crystal & case & theory & remark & removal energy at the easiest site found, with any ligands taken from the surface [eV] \\
\hline
OH/H-terminated Ge(100)-(2×1), one OH and one H per dimer with the OH all on one side of the row, with 2.3 OH per nm² replaced by F & removal of one surface atom as GeF2(g), 1.28 nm² cell & HSE06//r2SCAN+rVV10 & not checked against measurements; an upper bound & 3.61 \\
diamond(111), with one H on each top C atom, after replacing 13.7 H per nm² by Cl & removal of one surface atom as CCl4(g), 0.88 nm² cell & HSE06//r2SCAN+rVV10 & not checked against measurements; an upper bound; this coverage is unstable against its neighbours, or a lower structure was missed & 0.49 \\
initially clean GaAs(110) after adsorption of 0.7 O atoms per nm² & removal of one surface atom as Ga(g), 1.35 nm² cell & RPBE//r2SCAN+rVV10 & not checked against measurements; a rebuilt layer, which a real surface needn't reach; an upper bound & 4.30 \\
Si(111) (top Si atoms each bonded to one OH) after replacing 5.2 OH/nm² with Cl & removal of one surface atom as SiCl4(g), 1.15 nm² cell & RPBE//r2SCAN+rVV10 & not checked against measurements; an upper bound & 4.78 \\